Calculated properties

Q: What does r2SCAN+rVV10 give for ErPSe4 in #2?
A: The mean Bader basin volume (Er) is 15.8 Å³, the mean Bader basin volume (P) is 14.5 Å³ and the mean Bader basin volume (Se) is 32.2 Å³.

Task: estimate the r2SCAN result for W2Ir5Pd in Amm2.
Answer: reflectance (450 nm) 61 %, reflectance (550 nm) 60 %, reflectance (633 nm) 58 % and reflectance (650 nm) 58 %

Task: estimate the r2SCAN result for Ti5Sb3 in P63/mcm.
Answer: states at the Fermi level per eV per atom of its element (Ti 3d) 0.98, states at the Fermi level per eV per atom of its element (Sb 5s) 0.005 and states at the Fermi level per eV per atom of its element (Sb 5p) 0.064

Q: What does r2SCAN+rVV10 give for NiRhTe4 in #12?
A: The shear modulus is 26.4 GPa, the Young's modulus is 68.3 GPa, the Poisson ratio is 0.29, the density is 7.92 g/cm³, the hydrostatic bulk modulus is 48.4 GPa and the universal anisotropy index is 1.3.

Task: estimate the r2SCAN+U result for RbFeBP2O8(OH) in P21/c.
Answer: field gradient Vzz (H) 4.32 ×10²¹ V/m², field gradient's asymmetry (H) 0.07, quadrupole coupling size (H) 0.298 MHz, highest NQR line (H) 0.229 MHz, field gradient Vzz (B) -0.20 ×10²¹ V/m² and field gradient's asymmetry (B) 0.57

Q: What does r2SCAN+U give for Cs2LiTiF6 in C2/m?
A: The electrons per atom (filled shells, Cs 5p) is 6.0, the band centre from the valence band top (filled shells, Cs 5p) is -8.68 eV, the electrons per atom (filled shells, Ti 3d) is 2.0, the band centre from the valence band top (filled shells, Ti 3d) is -3.77 eV, the electrons per atom (filled shells, F 2p) is 5.7 and the band centre from the valence band top (filled shells, F 2p) is -5.52 eV.

Task: estimate the r2SCAN result for HfZr2Pt in #123.
Answer: bulk modulus 131 GPa

Task: estimate the r2SCAN result for Ba2RhAu3In4 in #115.
Answer: theoretical band gap 0.00 eV